{"formula": "SrNi2(PO4)2", "sg": "R-3", "xc": "r2SCAN+U", "magnetic moment per atom [μB/atom]": 0.00}
{"formula": "RaMnS3", "sg": "P63/mmc", "xc": "DFT-r2SCAN", "magnetic moment per atom [μB/atom]": 0.00}
{"formula": "C5H9BCl3CuNO3", "sg": "Cc", "xc": "r2SCAN+rVV10", "magnetic moment per atom [μB/atom]": 0.00}
{"formula": "orthorhombic V2Ni", "sg": "Fmmm", "xc": "DFT-r2SCAN", "magnetic moment per atom [μB/atom]": 0.00}
{"formula": "V6Cr2Ga", "sg": "C2/m", "xc": "DFT-r2SCAN", "magnetic moment per atom [μB/atom]": 0.00}
{"formula": "monoclinic CsNp2F8", "sg": "C2/m", "xc": "r2SCAN+U", "magnetic moment per atom [μB/atom]": 0.64}
{"formula": "tetragonal Ra2MnPaO6", "sg": "I4/mmm", "xc": "r2SCAN+U", "magnetic moment per atom [μB/atom]": 0.00}
{"formula": "cubic La2AgSn", "sg": "Fm-3m", "xc": "DFT-r2SCAN", "magnetic moment per atom [μB/atom]": 0.24}
{"formula": "triclinic C4H6CoN14", "sg": "P-1", "xc": "r2SCAN+rVV10", "magnetic moment per atom [μB/atom]": 0.00}
{"formula": "monoclinic Rb2Y2NpS6", "sg": "C2/m", "xc": "r2SCAN+rVV10", "magnetic moment per atom [μB/atom]": 0.00}
{"formula": "monoclinic Cs2Ru2OF10", "sg": "P2/c", "xc": "DFT-r2SCAN", "magnetic moment per atom [μB/atom]": 0.00}
{"formula": "tetragonal Ti2Fe2IrPtGa2", "sg": "P-4m2", "xc": "DFT-r2SCAN", "magnetic moment per atom [μB/atom]": 0.00}